amorphous SiO₂ surface with an OH density of 4.1 nm⁻², reaction AcOH → OAc* + H* (by O-H scission, opening one of the surface's Si-O bonds; AcOH = acetic acid), A = 1.45 nm² per cell by r2SCAN+rVV10 (remark: this method missed its lab check on barriers; a lower path may exist; one patch of a glass that a learned potential made; the slab has a lower form) => reaction barrier from the adsorbed state 1.51 eV, ΔE‡ relative to the separated reactants 0.41 eV
clean Si(100) surface in the p(2×2) buckled-dimer reconstruction, etch step SF6(g) → 3 F (each on 1 Si) + SF3 (on 1 Si) (SF6 breaking its S-F bond), surface area of 1.18 nm² per cell by RPBE//r2SCAN+rVV10 (remark: not checked against measurements) => energy barrier from the adsorbed state 0.34 eV, saddle-point energy relative to the separated reactants 0.48 eV, reverse reaction barrier 8.33 eV, effective activation energy E_a,eff (largest uphill climb from any state to a later one) 0.48 eV